First-principles data

Compound, Symmetry, Functional, Remark, ΔHf [eV atom⁻¹]
MgTiZr2C, P4/mmm, HSE06 hybrid DFT, doubtful: it includes the strain energy of another functional's geometry, -0.41